We ran r²SCAN on a (114)-oriented surface of tetragonal Pt$_{9}$Co$_{4}$Fe$_{2}$Cr in P4/mmm, #123 and found that its r2SCAN E$_{ads}$(H$_{2}$O, molecular) is -0.91 eV.

We ran r²SCAN on orthorhombic MnYKO$_{4}$ in Pbcm, #57 and found that its shear elastic modulus is 54 GPa and its modulus of elasticity in tension is 138 GPa.

We ran r²SCAN on monoclinic Si$_{39}$C$_{41}$ in C2, #5 and found that its magnetic moment per atom is 0.0 μB/atom.

We ran r²SCAN on triclinic In$_{8}$ZrRuB$_{10}$O$_{30}$ in P$\bar{1}$, #2 and found that its bulk modulus B$_{0}$ is 176 GPa.